Simulation summary

compound; case; functional; remark; result
substitutional Y on the Mo site in amorphous MoN; mean over sites; RPBE on r2SCAN geometries; "not checked against measurements; a learned potential made the glass; other atoms move most in some hops; some hops don't start from their lowest state; the glass settled further at some sites; sites were chosen for an easy hop of the host's atom"; barrier to jump into a neighbouring Mo vacancy 0.59 eV
reaction Cu(P(CH3)3)(acac)* → Cu(CH3C(O)CHC(CH2)O)(P(CH3)3)* + H* on Al-terminated θ-CuAl2(001) precovered with 16.4 H per nm²; 1.83 nm² cell, acac: acetylacetonate; optB88-vdW//rev-vdW-DF2; "the same calculation in rev-vdW-DF2 missed its lab check on clean surfaces' barriers; the surface itself rearranges; the layer rearranges into a higher form than its reference, and a lower one may exist; may include a further rebuilding of the surface; a lower path, on which other bonds change too, may exist"; transition-state level on the energy profile, with the gas-phase reactant as zero 0.01 eV